[GGA-PBEsol] Sc5Al3N8 in P-4, neutral Sc vacancy (site 2 of 4), 32-atom cell: net μ_spin per cell = 1 μB, max. atomic spin moment ms = 0.162 μB
[r²SCAN] Fe₂BaP₂O₈ in R3̄, no. 148, substitutional Sn impurity at the P site (SnP), with 12.5% tin: net μ_spin per cell = 33 μB, max. atomic spin moment ms = 3.649 μB